At the r²SCAN level, orthorhombic-I zirconia (011) in Pbca (outermost layer Zr, subsurface 2 O) shows an outward shift δz of outer Zr atoms with respect to mid-slab of -0.88 Å. According to r2SCAN+U, the (100) surface of NaLaNiWO6 in P21/m (ending in 2 O over O and Na) has an outward shift δz of outer O atoms with respect to mid-slab of -0.06 Å. According to r²SCAN, TiZr<sub>2</sub>C<sub>3</sub> (10-10) in P-3m1 (outermost layer C (out of ZrC), subsurface Zr (out of ZrC) and TiC) has an outward shift δz of outer C atoms with respect to mid-slab of -0.42 Å. According to r²SCAN, ZnAu<sub>2</sub>Ti (111) in Fm-3m (outermost layer a half-occupied layer of Zn, subsurface Au) has an outward shift δz of outer Zn atoms with respect to mid-slab of -0.39 Å.